First-principles data

YbAg3Al2 (space group Cmmm); r2SCAN meta-GGA; EFG tensor eigenvalue V_zz for Al: 0.77 ×10²¹ V/m²; asymmetry parameter η of the Al EFG tensor: 0.87; Al NQCC (absolute value): 2.74 MHz; maximum aluminum nuclear quadrupole resonance (NQR) frequency: 0.740 MHz
Au2InGa (space group C2/m); r2SCAN meta-GGA; EFG tensor eigenvalue V_zz for In: -3.53 ×10²¹ V/m²; asymmetry parameter η of the In EFG tensor: 0.18; In NQCC (absolute value): 65.9 MHz; maximum indium nuclear quadrupole resonance (NQR) frequency: 11.0 MHz; EFG tensor eigenvalue V_zz for Ga: 2.33 ×10²¹ V/m²; asymmetry parameter η of the Ga EFG tensor: 0.25
CeYCu2Si2 (space group P-3m1); r2SCAN meta-GGA; EFG tensor eigenvalue V_zz for Si: -0.04 ×10²¹ V/m²; asymmetry parameter η of the Si EFG tensor: 0.00
SrCd2Br6·8H2O (space group P21212); r²SCAN+rVV10; EFG tensor eigenvalue V_zz for Sr: 3.23 ×10²¹ V/m²; asymmetry parameter η of the Sr EFG tensor: 0.43; Sr NQCC (absolute value): 23.8 MHz; maximum strontium nuclear quadrupole resonance (NQR) frequency: 3.91 MHz; EFG tensor eigenvalue V_zz for Cd: -2.09 ×10²¹ V/m²; asymmetry parameter η of the Cd EFG tensor: 0.41
CaScPd2Ga2 (space group P-3m1); r2SCAN meta-GGA; EFG tensor eigenvalue V_zz for Ga: 12.3 ×10²¹ V/m²; asymmetry parameter η of the Ga EFG tensor: 0.00; Ga NQCC (absolute value): 50.7 MHz; maximum gallium nuclear quadrupole resonance (NQR) frequency: 25.3 MHz
La2Co2Zn (space group C2/c); r2SCAN meta-GGA; EFG tensor eigenvalue V_zz for La: 11.5 ×10²¹ V/m²; asymmetry parameter η of the La EFG tensor: 0.95; La NQCC (absolute value): 57.3 MHz; maximum lanthanum nuclear quadrupole resonance (NQR) frequency: 11.1 MHz; EFG tensor eigenvalue V_zz for Co: -1.89 ×10²¹ V/m²; asymmetry parameter η of the Co EFG tensor: 0.92
La2C2Cl (space group C2/c); r2SCAN meta-GGA; EFG tensor eigenvalue V_zz for La: 5.91 ×10²¹ V/m²; asymmetry parameter η of the La EFG tensor: 0.94; La NQCC (absolute value): 29.4 MHz; maximum lanthanum nuclear quadrupole resonance (NQR) frequency: 5.70 MHz; EFG tensor eigenvalue V_zz for C: -3.65 ×10²¹ V/m²; asymmetry parameter η of the C EFG tensor: 0.82
Cs2Mn3S4 (space group Ibam); r²SCAN+rVV10; EFG tensor eigenvalue V_zz for Cs: -4.64 ×10²¹ V/m²; asymmetry parameter η of the Cs EFG tensor: 0.58; Cs NQCC (absolute value): 0.385 MHz; maximum cesium nuclear quadrupole resonance (NQR) frequency: 0.079 MHz; EFG tensor eigenvalue V_zz for S: -2.55 ×10²¹ V/m²; asymmetry parameter η of the S EFG tensor: 0.43
Mg3Au4 (space group R-3); r2SCAN meta-GGA; EFG tensor eigenvalue V_zz for Mg: -0.39 ×10²¹ V/m²; asymmetry parameter η of the Mg EFG tensor: 0.36; Mg NQCC (absolute value): 1.90 MHz; maximum magnesium nuclear quadrupole resonance (NQR) frequency: 0.555 MHz
Rb3Ba2UO6 (space group C2/m); r²SCAN+U; EFG tensor eigenvalue V_zz for Ba: 18.7 ×10²¹ V/m²; asymmetry parameter η of the Ba EFG tensor: 0.02; Ba NQCC (absolute value): 107 MHz; maximum barium nuclear quadrupole resonance (NQR) frequency: 53.3 MHz
C13H11CoNO6 (space group P-1); r²SCAN+rVV10; EFG tensor eigenvalue V_zz for N: -6.27 ×10²¹ V/m²; asymmetry parameter η of the N EFG tensor: 0.10; N NQCC (absolute value): 3.10 MHz; maximum nitrogen nuclear quadrupole resonance (NQR) frequency: 2.40 MHz; EFG tensor eigenvalue V_zz for Co: -8.74 ×10²¹ V/m²; asymmetry parameter η of the Co EFG tensor: 0.23
Y2NiIn2Sn4 (space group Cmmm); r2SCAN meta-GGA; EFG tensor eigenvalue V_zz for Y: 0.99 ×10²¹ V/m²; asymmetry parameter η of the Y EFG tensor: 0.20; EFG tensor eigenvalue V_zz for Ni: -0.71 ×10²¹ V/m²; asymmetry parameter η of the Ni EFG tensor: 0.97; Ni NQCC (absolute value): 2.76 MHz; maximum nickel nuclear quadrupole resonance (NQR) frequency: 1.58 MHz
RbK3(NO3)4 (space group R32); r2SCAN meta-GGA; EFG tensor eigenvalue V_zz for Rb: -2.14 ×10²¹ V/m²; asymmetry parameter η of the Rb EFG tensor: 0.00; Rb NQCC (absolute value): 6.92 MHz; maximum rubidium nuclear quadrupole resonance (NQR) frequency: 3.46 MHz; EFG tensor eigenvalue V_zz for K: -0.32 ×10²¹ V/m²; asymmetry parameter η of the K EFG tensor: 0.27
C12H10Co2O11S2 (space group C2/c); r²SCAN+rVV10; EFG tensor eigenvalue V_zz for Co: 9.87 ×10²¹ V/m²; asymmetry parameter η of the Co EFG tensor: 0.89; Co NQCC (absolute value): 100 MHz; maximum cobalt nuclear quadrupole resonance (NQR) frequency: 19.6 MHz; EFG tensor eigenvalue V_zz for S: 15.6 ×10²¹ V/m²; asymmetry parameter η of the S EFG tensor: 0.41
BeCoSi2O6 (space group Ibam); r²SCAN+U; EFG tensor eigenvalue V_zz for Be: -0.06 ×10²¹ V/m²; asymmetry parameter η of the Be EFG tensor: 0.15; Be NQCC (absolute value): 0.076 MHz; maximum beryllium nuclear quadrupole resonance (NQR) frequency: 0.038 MHz; EFG tensor eigenvalue V_zz for Co: -8.95 ×10²¹ V/m²; asymmetry parameter η of the Co EFG tensor: 0.09
Ac3O4At (space group P4/mmm); r2SCAN meta-GGA; EFG tensor eigenvalue V_zz for O: -0.82 ×10²¹ V/m²; asymmetry parameter η of the O EFG tensor: 0.05; O NQCC (absolute value): 0.509 MHz; maximum oxygen nuclear quadrupole resonance (NQR) frequency: 0.153 MHz; EFG tensor eigenvalue V_zz for At: -1.58 ×10²¹ V/m²; asymmetry parameter η of the At EFG tensor: 0.00